Stillinger-Weber (force field) run on Mo2SSe3, two-dimensional structure, uniaxial ε = +2% along the shortest lattice translation finished: lowest optical-branch frequency at the BZ center (negative for an imaginary mode) = 124.2 cm^-1